First-principles data

When unstrained GaAs (F-43m) is measured, the band gap is 1.43 eV (bulk).
Q: What does PBE0 give for GaAs in F4̄3m, #216 (lattice fixed to that of GaP)?
A: The calculated direct band gap is 2.576 eV.

Q: What does GGA-PBE give for CoNiB₂ in P2₁/m, #11 ([001] axis strained uniaxially by -2.4%) (remark: doubtful: the average over energy may be far from the value at the Fermi level itself, and can even change the other way)?
A: The density of electronic states g(E) within roughly 0.2 eV on either side of the Fermi level is 0.456 states/eV per atom.